| Crystal | System | Method | Remark | Result |
|---|---|---|---|---|
| amorphous In-Ga-Zn oxide (In:Ga:Zn = 5:1:6) | O atom (neighbours Zn at 1.98 Å (which has 4 O), In at 2.07 Å (4 O), Zn at 2.09 Å (4 O), Zn at 2.13 Å (4 O); 2.54 Å from the defect) at an O vacancy (charge +2; the missing O was bonded to 2 In and 2 Zn; nearest metals In at 2.5 Å, Zn at 2.6 Å, Zn at 2.6 Å, Zn at 2.6 Å and In at 2.7 Å) | r2SCAN ΔSCF | not checked against measurements; a learned potential made the glass; without the cell's charged background, about 0.2 eV higher per unit of positive charge | core-level O 1s binding-energy shift (relative to its element's mean in the defect-free film) 0.69 eV |
| gaseous Bi(OMe) | name: methoxobismuth | PBE0-D3(BJ)//ωB97X-D3(BJ) | not checked against measurements | vertical ionization energy 7.69 eV; adiabatic ionization energy 7.63 eV; vertical electron affinity 1.09 eV; adiabatic electron affinity 1.26 eV; anion vertical detachment energy 1.26 eV |
| OH-terminated amorphous HfO2 (6.7 OH nm⁻²) | reaction [C4H10O3P]H* + HfCl4 → [C4H10O3P]HfCl3* + HCl at a full inhibitor layer of butylphosphonic acid (bound by BuPO3H2 + OH* → PC4H10O3* + H2O; 3.3 per nm²), 1.19 nm² cell, gas at 10 Pa | transition-state theory on HSE06-D3(BJ)//r2SCAN+rVV10 | not checked against measurements; an unconfirmed saddle; one patch of a glass that a learned potential made; the separated products may be too high; with estimated vibrations | log10 of the net rate per site in s⁻¹, ignoring competing reactions (150 °C) 4.2; log10 of the net rate per site in s⁻¹, ignoring competing reactions (250 °C) 4.1; log10 of the net rate per site in s⁻¹, ignoring competing reactions (350 °C) 4.1 |
| SiHBr(ads) → SiH(ads) + Br(ads) on TiSi(210) (Si termination, b < c < a setting) | - | RPBE//rev-vdW-DF2 | not checked against measurements | reaction energy (each species adsorbed separately) -0.03 eV |
| pair of neutral Mn and Ag atoms in vacuum | lowest electronic state found, relative to the separate atoms | scalar-relativistic PBE0 | not checked against measurements | interaction energy (0.25 Å apart) 11875.4 eV; interaction energy (0.3 Å apart) 7616.6 eV; interaction energy (0.35 Å apart) 5120.2 eV; interaction energy (0.4 Å apart) 3566.0 eV; interaction energy (0.45 Å apart) 2560.4 eV; interaction energy (0.5 Å apart) 1889.9 eV |
| amorphous In-Ga oxide (In:Ga = 2:1) | O atom (neighbours In at 2.12 Å (which has 6 O), In at 2.16 Å (5 O), In at 2.20 Å (7 O), In at 2.27 Å (6 O)), defect-free, quenched sample 2 | r2SCAN ΔSCF | not checked against measurements; a learned potential made the glass | core-level O 1s binding-energy shift (relative to its element's mean in the defect-free film) -0.68 eV |
| gas-phase reaction [TiH4]2 → 2 TiH4 | - | ωB97M(2)//PBE0-D3(BJ) | not checked against measurements | dissociation enthalpy at 298 K 202.3 kJ/mol |
| adsorbed SiHBr3 on silicon-terminated MoSi2(10-11) (hexagonal polymorph) | - | detailed balance with unit sticking on optB88-vdW//rev-vdW-DF2 | the same calculation in rev-vdW-DF2 missed its lab check on binding energies | log10 of the desorption rate constant in s⁻¹ (200 °C) 10.7; log10 of the desorption rate constant in s⁻¹ (300 °C) 11.7; log10 of the desorption rate constant in s⁻¹ (400 °C) 12.3 |